Simulation summary

Compound; Space group; Case; Theory; Result
MoBiCaNaO₆; P2₁; -; r2SCAN; "density 5.93 g/cm³; energy above competing phases 72 meV/atom; cohesive energy 5.01 eV/atom"
TaCuO₃; C2/m; -; r2SCAN; "density 7.07 g/cm³; energy above competing phases 42 meV/atom; cohesive energy 6.35 eV/atom"
Y₂CaSb₂Te; I4/mmm; -; r2SCAN+rVV10; "density 5.39 g/cm³; energy above competing phases 36 meV/atom; cohesive energy 4.71 eV/atom; states at Fermi level 0.06 per eV per atom"
W₈Ti₂Se₁₃S₁₆; P1̄; -; r2SCAN+rVV10; "density 6.05 g/cm³; energy above competing phases 45 meV/atom; cohesive energy 4.86 eV/atom"
Na₂LiAl₂P₃O₁₂; I4₁/acd; -; r2SCAN; "density 3.41 g/cm³; energy above competing phases 29 meV/atom; cohesive energy 5.46 eV/atom"
AlYBa₂O₅; P2₁/m; -; r2SCAN; "density 5.41 g/cm³; energy above competing phases -5 meV/atom; cohesive energy 6.24 eV/atom"
HfZr2TiSi6Se2; Pmma; -; r2SCAN; "density 5.98 g/cm³; energy above competing phases 7 meV/atom; cohesive energy 5.50 eV/atom; states at Fermi level 0.16 per eV per atom"
NiTh₃; Cmcm; nonmagnetic calculation; r2SCAN; "density 11.64 g/cm³; cohesive energy 5.84 eV/atom; states at Fermi level 0.971 per eV per atom"